B diffusion along the coherent interface of Rh(111) with Ru(0001), matched at 1:1 surface cells, rotated by 0°, Ru strained by -0.6% and -0.6% | RPBE (remark: the same calculation in r2SCAN missed its lab check; an idealized interface) | interstitial B migration energy along [-101] 1.95 eV | interstitial B migration energy along [1-21] 1.95 eV